Computed values

Formula; Case; Functional; Remark; ¹¹⁵In quadrupolar coupling constant C_Q [MHz]
amorphous InGaZnO4; "In atom (bonded to 4 O and 1 H; to 5 O without the defect; 2.26 Å from the defect) at an O vacancy holding one H (charge -1; as H on metal; the missing O was bonded to 2 In, 1 Ga and 1 Zn; nearest metals Zn at 1.6 Å, Ga at 2.2 Å, In at 2.4 Å, Ga at 3.1 Å and In at 3.3 Å)"; LAK on r2SCAN geometries; "such values missed their lab check, which had only other elements; a learned potential made the glass; metals trap two of the electrons, and in HSE06 such forms are almost never as stable as charge +1"; 201